| Compound | Space group | Theory | Remark | Magnetic moment [μB/atom] |
|---|---|---|---|---|
| monoclinic PtAu2MoO6 | C2 | r2SCAN | - | 0.00 |
| monoclinic Zn2MoO5 | P2_1/m | r2SCAN | - | 0.00 |
| orthorhombic strontium telluride | Cmcm | r²SCAN+rVV10 | - | 0.00 |
| BaTi2Te4 | P2/m | optB88-vdW | the magnetic order is undecided | 0.26 |